Fe substituting for Pd (13-fold site) in Pd6Sn2Te in P-62m (1 in 18) was studied in HSE, where its near-Fermi-level density of states (DOS, window half-width ≈ 0.4 eV) equals 0.310 states/eV per atom, its spin polarization P close to the Fermi level equals -0.63 %, its cell spin magnetic moment equals 2.521 Bohr magnetons and its maximum local spin moment equals 3.144 Bohr magnetons.

Within HSE06+D3(BJ), a neutral Sn-on-Nb antisite (site 1 of 2) in SnHfNb2S8 in P2/m (24-atom cell, from the pure elements) (remark: doubtful: it includes the strain energy of another functional's geometry) is found to have a formation enthalpy of 1.62 eV.